We ran Meep, on r2SCAN+rVV10 with the gap of HSE06 on Cs2Bi8Se13 (P21/m) and found that its wire-grid polarisation extinction ratio for 193 nm light is 6.5 dB and its transmittance of the wire-grid polariser at a wavelength of 193 nm is 19 %.